Computed values

r²SCAN+rVV10 gives bismuth substituting for tellurium in Zn2Cd2Se3Te (C2) (1-in-4 replacement) a substitution energy of 2.26 eV.

SevenNet-0 (machine-learned potential) gives zinc substituting for silver (site 4 of 7) in Pd3Ag13 intermetallic (Amm2) (1-in-26 replacement) a substitution energy of -0.25 eV.

r2SCAN gives aluminum substituting for magnesium in Ba4Mg3 intermetallic (Cmmm) (1-in-12 replacement) a substitution energy of 0.04 eV.

HSE06 gives Cl substituting for Te in Ga2S2Te (I41md) (1 in 6) (remark: doubtful) a substitution energy of 0.65 eV.

BEEF-vdW predicts that ruthenium substituting for rhodium in RhCo3Al4 intermetallic (P4/mmm) (1-in-4 replacement) has a substitution energy of 0.60 eV.

r²SCAN+D3(BJ)-ATM predicts that Cd substituting for As (site 2 of 2) in orpiment (As2S3) (P21/c) (1 in 16) (remark: doubtful: it includes the strain energy of another functional's geometry) has a substitution energy of 0.59 eV.

LDA gives Se substituting for Si in Lu2Si2O7 (C2/m) (1 in 6) (remark: doubtful: it includes the strain energy of another functional's geometry) a substitution energy of 7.60 eV.

MACE-MPA-0 (machine-learned potential) predicts that cadmium substituting for zinc in ZnCuAgGeTe4 (I-4) (1-in-5 replacement) has a substitution energy of -0.04 eV.